DFT results

Crystal & Space group & System & Theory & Remark & Heat of formation [eV/atom] \\
\hline
ordered GeS0.5Se0.5 & Pmc21 & sheet, thickness 1 layer & PET-OMat-S (machine-learned potential) & doubtful: it includes the strain energy of another functional's geometry & -0.21 \\